Computed values

Task: estimate the HSE06-D3(BJ)//r2SCAN+rVV10 result for the reaction O-Ta(NMe2)4* + H2O + H2O → O-Ta(NMe2)3(OH)* + HNMe2 + H2O (co-reactant's ligand exchange; following O-H* + Ta(NMe2)5 → O-Ta(NMe2)4* + HNMe2; the grafted Ta is bonded to one O of the surface) on α-cristobalite SiO2(101) with a single-silanol density of 4.9 nm⁻² (1.63 nm² cell) (remark: not checked against measurements).
Answer: co-adsorption energy, both molecules, before reaction (negative = bound) -1.18 eV, ΔE from infinitely separated reactants to infinitely separated products -0.38 eV, reaction energy ΔE at the best site sampled, with reactants and products at infinite separation -0.65 eV, reaction energy from isolated reactants to adsorbed products (before desorption) -1.56 eV and desorption energy of both gaseous products 1.18 eV

Task: estimate the rev-vdW-DF2//r2SCAN+rVV10 result for the etch step (*N)2(*NH)SiCl + HCl(g) + H2O(g) → (*N)(*NH)SiCl2 + *NH + H2O(g) (HCl breaking the Si-N back bond (to *N), with H2O as the proton's relay) on β-Si3N4(0001) with Cl and NH coverages of 6.0 and 6.0 nm⁻² (1.50 nm² cell) (remark: not checked against measurements).
Answer: energy of co-adsorption of both molecules prior to reaction (exothermic negative) -0.57 eV and energy of the separated products relative to the separated reactants for the best site found 0.93 eV